First-principles data

compound  symmetry  functional  g(EF) [per eV per atom]
cubic Pr3InO  Pm-3m, #221  r2SCAN  0.46